Simulation summary

[HSEsol] monoclinic zinc tungstate: calculated direct gap E_g,dir = 4.292 eV
[r²SCAN] RbSeO2F in P21/m: average distance from the Rb site to its 7 nearest neighbors = 2.970 Å
[GGA-PBEsol] La₂TiZnAs₂O₂ in P4̄m2, under uniaxial strain of -0.75% in the [100] direction: average volume per atom = 19 Å³ per atom
[r2SCAN+D4] C6H5IN2 in P-1 (remark: doubtful): harmonic mean of the directional hole effective masses = 3.687 m_e
[rev-vdW-DF2] TiZrS2Se2 in P-3m1: average volume per atom = 22 Å³ per atom
[HSE06+D3(BJ)] VHfSe3Te in Pm: calculated bandgap = 0.0 eV
[r²SCAN] PuRu2Si2 in Fmmm (remark: not the ground state): near-Fermi-level density of states (DOS, window half-width ≈ 0.4 eV) = 0.699 states/eV per atom, highest spin magnetic moment among all atomic sites = 4.938 μ_B
[BEEF-vdW] AlRuO₃ in Pm3̄m (remark: doubtful): near-Fermi-level density of states (DOS, window half-width ≈ 0.2 eV) = 0.814 states/eV per atom